orthorhombic GaPd$_{2}$Sr$_{2}$ (#71) was studied in r²SCAN, where its theoretical band gap equals 0.00 eV.

Within r2SCAN+rVV10 shifted to the HSE06 gap, tetragonal CuS$_{4}$SbTl$_{2}$ (#82) is found to have a refractive index at long wavelengths of 2.93, an electronic permittivity of 8.58, a refractive index at 589 nm of 3.68, a birefringence at long wavelengths of 0.374, a birefringence at 589 nm of 0.241 and an onset of direct absorption at 1 per μm of 1.65 eV.

tetragonal Ca$_{4}$S$_{5}$Sn (#79) was studied in r²SCAN, where its field gradient Vzz (Ca) equals -0.45 ×10²¹ V/m², its field gradient's asymmetry (Ca) equals 0.90, its quadrupole coupling size (Ca) equals 0.440 MHz, its highest NQR line (Ca) equals 0.086 MHz, its field gradient Vzz (Sn) equals -9.76 ×10²¹ V/m² and its field gradient's asymmetry (Sn) equals 0.00.

Within r²SCAN, Sr2Au6InGa (C2/m) is found to have a states at the Fermi level per eV per atom of its element (Sr 4d) of 0.40, a states at the Fermi level per eV per atom of its element (Au 5d) of 0.093, a states at the Fermi level per eV per atom of its element (In 5s) of 0.059, a states at the Fermi level per eV per atom of its element (In 5p) of 0.76, a states at the Fermi level per eV per atom of its element (Ga 4s) of 0.063 and a states at the Fermi level per eV per atom of its element (Ga 4p) of 0.67.

orthorhombic Cu$_{5}$Ge$_{2}$Ni (#55) was studied in r²SCAN, where its mean Bader basin volume (Ni) equals 11.5 Å³, its mean Bader basin volume (Cu) equals 11.3 Å³ and its mean Bader basin volume (Ge) equals 14.4 Å³.

Within r²SCAN, orthorhombic Cu$_{5}$La$_{2}$Rh$_{5}$ (#47) is found to have an electrons per atom (filled shells, La 5d) of 2.2, a band centre from the Fermi level (filled shells, La 5d) of -2.76 eV, an electrons per atom (filled shells, La 4f) of 0.2, a band centre from the Fermi level (filled shells, La 4f) of -1.79 eV, an electrons per atom (filled shells, Rh 4d) of 8.4 and a band centre from the Fermi level (filled shells, Rh 4d) of -2.29 eV.

Within r2SCAN+rVV10, monoclinic C$_{4}$H$_{2}$CdN$_{2}$O$_{2}$ (#15) is found to have an electrons per atom (filled shells, N 2p) of 3.5, a band centre from the valence band top (filled shells, N 2p) of -5.02 eV, an electrons per atom (filled shells, H 1s) of 0.6 and a band centre from the valence band top (filled shells, H 1s) of -6.45 eV.

Within r2SCAN+rVV10, rhombohedral Cl$_{18}$Nb$_{6}$Y (#148) is found to have an electrons per atom (filled shells, Y 4d) of 1.6, an electrons per atom (filled shells, Nb 4d) of 3.8, a band centre from the valence band top (filled shells, Nb 4d) of -3.33 eV, an electrons per atom (filled shells, Cl 3p) of 5.3 and a band centre from the valence band top (filled shells, Cl 3p) of -4.37 eV.

Within r²SCAN, monoclinic C$_{3}$Nb$_{4}$S$_{3}$V$_{2}$ (#15) is found to have a formation energy of -0.91 eV/atom.

Within r2SCAN+rVV10, hexagonal As$_{4}$IO$_{6}$Rb (#191) is found to have a volume of 18.6 Å³/atom.

Within r²SCAN, rhombohedral Al$_{10}$Ca$_{7}$ (#166) is found to have an interband ε2 (0.5 eV) of 48, an interband ε2 (0.75 eV) of 51, an interband ε2 (1 eV) of 38, an interband ε2 (1.25 eV) of 28, an interband ε2 (1.5 eV) of 26 and an interband ε2 (2 eV) of 19.

Within r²SCAN, dittmarite-type KMgPO$_{4}$·H$_{2}$O is found to have a distance to the next valence band of 0.00 eV.